Simulation summary

Ta2Si on Si(001), with segregated Pd by r2SCAN with HSE06 band edges (remark: this method failed its lab check) -> electron Schottky barrier 0.57 eV, hole Schottky barrier 0.55 eV
Mg4Nb2O9(0001) with a VTc(111) overlayer by r2SCAN+rVV10 with HSE06 band edges (remark: this method failed a lab check: a barrier's change between two metals on one substrate) -> electron Schottky barrier 0.59 eV, hole Schottky barrier 4.65 eV
MgF2(100) on top of GeSe(100) by r2SCAN+rVV10 with HSE06 band edges -> VBO (MgF2 relative to GeSe) -6.60 eV, CBO (MgF2 relative to GeSe) 1.70 eV
film of SrAg5(10-10) on ZnSnAs2(101) by r2SCAN+rVV10 (remark: this method failed a lab check: work of separation) -> work of separation W_sep 1.38 J/m²
F-43m BeTe(100) on I-42d ZnSiAs2(100), fit 4 by r2SCAN+rVV10 with dielectric-dependent hybrid r2SCAN band edges (remark: not checked against measurements) -> VBO (BeTe relative to ZnSiAs2) 0.10 eV, CBO (BeTe relative to ZnSiAs2) 1.06 eV
Pb(001) in contact with HfO2(100) (polar orthorhombic hafnia type) by r2SCAN+rVV10 (remark: this method failed a lab check: a work of adhesion's change between two substrates) -> work of separation W_sep 0.38 J/m², work of adhesion Wad (at most 2γ_metal) 0.38 J/m², wetting angle 101 degrees
film of MnPt(110) on Cu2S(100) by r2SCAN+rVV10 -> shortest interfacial contact distance 2.38 angstrom, interface dipole -0.77 eV
film of BP(100) on Sc2O3(100) by r2SCAN+rVV10 -> work of separation W_sep 2.20 J/m², shortest interfacial contact distance 1.31 angstrom, interface dipole 2.46 eV